{"formula": "Bi₂InSbTe₆", "case": "isolated sheet", "xc": "r2SCAN", "unit-cell parameter a [Å]": 4.347, "b [Å]": 7.538, "thickness between the outermost atoms [Å]": 7.427}
{"formula": "PtGe₂ (platinum digermanide)", "case": "thin film exposing the (100) face, roughly 12 Å in thickness, outermost Ge sites occupied by Pb", "xc": "rev-vdW-DF2", "WF [eV]": 4.2}
{"formula": "Ni2AgSn", "sg": "Fm-3m", "case": "(110) surface, 4.3 Å film", "xc": "PBEsol", "WF [eV]": 4.6}
{"formula": "Cu (copper)", "case": "thin film exposing the (0001) face, ~8 Å thick", "xc": "PBEsol", "mean density of states in a window of roughly ±0.2 eV centred on E_F [states/eV per atom]": 0.359}
{"formula": "galena (lead monosulfide)", "case": "P substitutional on S (P_S), substituted fraction x = 1/16", "xc": "PBE", "unit-cell parameter a [Å]": 5.990, "mean dopant-site bond length (CN = 6) [Å]": 2.923, "lattice volume change on a per-atom basis [%]": -1.166}
{"formula": "In₃P₂As", "sg": "Imm2", "xc": "r2SCAN", "atomic volume [Å3/atom]": 27}
{"formula": "BiSb3S3Te3", "sg": "Cm", "case": "sheet, 1 layer", "xc": "PBE+D3(BJ)", "cleaving energy [J m-2]": 0.5}
{"formula": "ScPt₃", "case": "thin film exposing the (111) face, ~9 Å thick", "xc": "PBE", "mean density of states in a window of roughly ±0.2 eV centred on E_F [states/eV per atom]": 0.969}
{"formula": "ZrMoTe8", "sg": "P422", "case": "(100) surface, 19.4 Å film", "xc": "vdW-DF-C09", "WF [eV]": 4.9}
{"formula": "CuPt-type InGaAs₂", "case": "Mg substitutional on In (Mg_In), substituted fraction x = 1/7", "xc": "MACE-MPA-0 (machine-learned potential)", "substitutional energy [eV]": -0.5}
{"formula": "ZrBr₃ (zirconium(III) bromide)", "sg": "P6₃/mcm", "case": "Ti substitutional on Zr (Ti_Zr), 25% Ti-doped", "xc": "r²SCAN+rVV10", "remark": "doubtful", "net magnetic moment of the simulation cell (spin only) [μB]": 0.669, "highest spin moment of any atom [μB]": 0.718}
{"formula": "B31 nickel monosilicide", "case": "(001) surface plane, t_film = 8.4 Å", "observed": "NiSi (Pnma): work function 4.82 eV", "xc": "LDA", "WF [eV]": 4.6}
{"formula": "SrPbHfTiO₆", "sg": "I4̄", "xc": "PBEsol", "remark": "doubtful", "hole effective mass (harmonic mean over directions) [m₀]": 1.114}
{"formula": "Zr₃Ge₃N₈", "sg": "R3", "case": "C substitutional on N (C_N) (next to 3 Ge), substituted fraction x = 1/16", "xc": "PBE", "substitutional energy [eV]": 1.8}
{"formula": "gamma-trisilicon tetranitride", "sg": "Fd3̄m", "case": "Fe substitutional on Si (Fe_Si) (6-fold site), 4.17% Fe-doped", "xc": "PBEsol", "net magnetic moment of the simulation cell (spin only) [μB]": 2, "highest spin moment of any atom [μB]": 1.738}
{"formula": "Tl₂O (dithallium oxide)", "sg": "R3̄m", "case": "isolated sheet, 1-layer", "xc": "rev-vdW-DF2", "ionisation energy [eV]": 5.0}